DFT results

Compound & Symmetry & System & Theory & Remark & Result \\
\hline
HfLaNO2 & #24 & - & SCAN & doubtful: it includes the strain energy of another functional's geometry & formation energy per atom -3.22 eV atom⁻¹ \\
Hg3SeTe2 & #156 & -3.6% [0001] uniaxial strain & optB88-vdW & - & cell volume per atom 34.1 Å^3/atom \\
Cs3Ni2F9 & P63/mmc & - & PBE+U & - & maximum site-projected spin moment 2.290 Bohr magnetons \\
PtPdSi2 & Pmc21 & +2% biaxial strain in the (001) plane & DFT (PBE) & - & DOS within ~0.2 eV of E_F 0.257 states/eV per atom \\